First-principles data

formula & symmetry & case & functional & volume per atom [A^3/atom] \\
\hline
Ni2CoAl5 & Imm2 & - & DFT (PBEsol) & 13 \\
hafnium tungsten titanium silicide HfWTi$_{2}$Si$_{4}$ & No. 25 & at 9 GPa & DFT (PBEsol) & 14 \\
C4H12Br4FeAs & F-43m & - & r2SCAN+D3(BJ) & 15 \\
intermetallic Cu$_{4}$Al & No. 198 & +2% biaxial strain in the (001) plane & DFT (PBEsol) & 12 \\
intermetallic ScAuAl & No. 190 & -0.8% biaxial strain in the (10-10) plane & PET-OMat-S (machine-learned potential) & 19 \\
BaSrCuAsO & No. 6 & Pm order with 64% unlike pairs & DFT (PBEsol) & 22 \\
titanium molybdenum germanide TiMoGe & No. 62 & - & DFT (r2SCAN) & 16 \\
intermetallic Fe$_{5}$CoRh$_{2}$ & No. 139 & -2.25% biaxial strain in the (001) plane & hybrid DFT (HSE06) & 13 \\